DFT results

With DFT (r2SCAN), we obtain for monoclinic Ni1 P3 W2 (C2/m) a states at the Fermi level per eV per atom of its element (W 5d) of 0.56, a states at the Fermi level per eV per atom of its element (Ni 3d) of 0.45 and a states at the Fermi level per eV per atom of its element (P 3p) of 0.17.
Calculations on Ti6RhGa5 (Immm) with DFT (r2SCAN) yield a states at the Fermi level per eV per atom of its element (Ti 3d) of 0.94, a states at the Fermi level per eV per atom of its element (Rh 4d) of 0.61, a states at the Fermi level per eV per atom of its element (Ga 4s) of 0.024 and a states at the Fermi level per eV per atom of its element (Ga 4p) of 0.16.
With DFT (r2SCAN), we obtain for monoclinic Au5 In1 (C2/m) a states at the Fermi level per eV per atom of its element (Au 5d) of 0.088, a states at the Fermi level per eV per atom of its element (In 5s) of 0.14 and a states at the Fermi level per eV per atom of its element (In 5p) of 0.40.
Calculations on tetragonal Fe2 Ga1 V1 (P4/mmm) with DFT (r2SCAN) yield a states at the Fermi level per eV per atom of its element (Fe 3d) of 0.56, a states at the Fermi level per eV per atom of its element (V 3d) of 0.28, a states at the Fermi level per eV per atom of its element (Ga 4s) of 0.007 and a states at the Fermi level per eV per atom of its element (Ga 4p) of 0.053.
With DFT (r2SCAN), we obtain for orthorhombic Ge2 Rh5 Si1 (Pbam) a states at the Fermi level per eV per atom of its element (Rh 4d) of 0.76, a states at the Fermi level per eV per atom of its element (Ge 4s) of 0.041, a states at the Fermi level per eV per atom of its element (Ge 4p) of 0.18 and a states at the Fermi level per eV per atom of its element (Si 3p) of 0.19.
Calculations on monoclinic Ba2 Pd6 Sb1 Te1 (C2/m) with DFT (r2SCAN) yield a states at the Fermi level per eV per atom of its element (Ba 5d) of 0.25, a states at the Fermi level per eV per atom of its element (Pd 4d) of 0.23, a states at the Fermi level per eV per atom of its element (Sb 5s) of 0.032, a states at the Fermi level per eV per atom of its element (Sb 5p) of 0.47, a states at the Fermi level per eV per atom of its element (Te 5s) of 0.042 and a states at the Fermi level per eV per atom of its element (Te 5p) of 0.23.
Calculations on Ba2Pd4As3P (P-4m2) with DFT (r2SCAN) yield a states at the Fermi level per eV per atom of its element (Ba 5d) of 0.42, a states at the Fermi level per eV per atom of its element (Pd 4d) of 0.44, a states at the Fermi level per eV per atom of its element (As 4s) of 0.037, a states at the Fermi level per eV per atom of its element (As 4p) of 0.69 and a states at the Fermi level per eV per atom of its element (P 3p) of 0.41.
With r2SCAN+rVV10, we obtain for rhombohedral As1 Cu1 Sb1 Te1 (R-3m) a states at the Fermi level per eV per atom of its element (Cu 3d) of 0.29, a states at the Fermi level per eV per atom of its element (Sb 5s) of 0.046, a states at the Fermi level per eV per atom of its element (Sb 5p) of 0.085, a states at the Fermi level per eV per atom of its element (As 4s) of 0.011, a states at the Fermi level per eV per atom of its element (As 4p) of 0.15 and a states at the Fermi level per eV per atom of its element (Te 5s) of 0.006.